DFT results

According to DFT-r2SCAN, Ca2Fe3RuSi2P2 in C2 has a mean bond length at the Fe site for 4-fold coordination of 2.236 Å and a mean bond length at the Ru site for 4-fold coordination of 2.303 Å.